SrMgCuGa2 [Imm2]
functional: DFT (r2SCAN)
remark: metallic, and in good metals electrons carry most of the heat
Pugh ratio (K/G): 1.74
longitudinal wave speed cL: 4.46 km/s
vt: 2.55 km/s
vm: 2.83 km/s
T_Debye: 306 K
glass limit of κ_lat: 0.70 W m-1 K-1

YPt9Al2 [P4/mmm, No. 123]
functional: DFT (r2SCAN)
remark: metallic, and in good metals electrons carry most of the heat
Pugh ratio (K/G): 2.74
longitudinal wave speed cL: 4.42 km/s
vt: 2.19 km/s
vm: 2.46 km/s
T_Debye: 293 K
glass limit of κ_lat: 0.79 W m-1 K-1

C8H14O12Zn [P-1, No. 2]
functional: r²SCAN+rVV10
Pugh ratio (K/G): 2.75
longitudinal wave speed cL: 4.52 km/s
vt: 2.24 km/s
vm: 2.51 km/s
T_Debye: 366 K
glass limit of κ_lat: 1.2 W m-1 K-1

Sc3Hf [Pmm2, No. 25]
functional: DFT (r2SCAN)
remark: metallic, and in good metals electrons carry most of the heat
Pugh ratio (K/G): 1.67
longitudinal wave speed cL: 4.71 km/s
vt: 2.72 km/s
vm: 3.02 km/s
T_Debye: 312 K
glass limit of κ_lat: 0.68 W m-1 K-1

Ti2Nb6Mo [P-1, No. 2]
functional: DFT (r2SCAN)
remark: metallic, and in good metals electrons carry most of the heat
Pugh ratio (K/G): 3.81
longitudinal wave speed cL: 5.31 km/s
vt: 2.34 km/s
vm: 2.64 km/s
T_Debye: 303 K
glass limit of κ_lat: 0.83 W m-1 K-1

tetrafluorobenzoquinone (C6O2F4) [P21/c, No. 14]
functional: r²SCAN+rVV10
Pugh ratio (K/G): 2.63
longitudinal wave speed cL: 3.21 km/s
vt: 1.61 km/s
vm: 1.81 km/s
T_Debye: 239 K
glass limit of κ_lat: 0.70 W m-1 K-1

Cs3Ho2Br9 [R-3c, No. 167]
functional: r²SCAN+rVV10
Pugh ratio (K/G): 2.02
longitudinal wave speed cL: 2.38 km/s
vt: 1.30 km/s
vm: 1.45 km/s
T_Debye: 131 K
glass limit of κ_lat: 0.26 W m-1 K-1

Cu3Ti2Ta2O12 [C2/m, No. 12]
functional: DFT (r2SCAN)
Pugh ratio (K/G): 2.03
longitudinal wave speed cL: 7.55 km/s
vt: 4.11 km/s
vm: 4.59 km/s
T_Debye: 618 K
glass limit of κ_lat: 1.8 W m-1 K-1

Bi2FeInO6 [R3]
functional: r²SCAN+U
Pugh ratio (K/G): 2.79
longitudinal wave speed cL: 4.19 km/s
vt: 2.07 km/s
vm: 2.32 km/s
T_Debye: 290 K
glass limit of κ_lat: 0.82 W m-1 K-1

MnRh3 [Pm-3m, No. 221]
functional: DFT (r2SCAN)
remark: metallic, and in good metals electrons carry most of the heat
Pugh ratio (K/G): 1.92
longitudinal wave speed cL: 5.81 km/s
vt: 3.22 km/s
vm: 3.59 km/s
T_Debye: 446 K
glass limit of κ_lat: 1.2 W m-1 K-1

Sc3P [Pnma, No. 62]
functional: DFT (r2SCAN)
remark: metallic, and in good metals electrons carry most of the heat
Pugh ratio (K/G): 1.52
longitudinal wave speed cL: 6.62 km/s
vt: 3.92 km/s
vm: 4.35 km/s
T_Debye: 472 K
glass limit of κ_lat: 1.1 W m-1 K-1

Mn2FeWO6 [P1, No. 1]
functional: r²SCAN+U
Pugh ratio (K/G): 2.81
longitudinal wave speed cL: 5.79 km/s
vt: 2.84 km/s
vm: 3.19 km/s
T_Debye: 423 K
glass limit of κ_lat: 1.3 W m-1 K-1